Calculations on Al substituting for V in Ta2VO6 [P42/mnm] (1 in 4) with PBEsol (remark: not the ground state) yield a substitution energy of -1.4 eV. Calculations on the point defect Ti_{Rh} (12-fold site) in Al₅Rh₂ [P6₃/mmc, hexagonal] (1 in 8) with r2SCAN yield a DOS within ~0.4 eV of E_F of 0.310 states/eV per atom.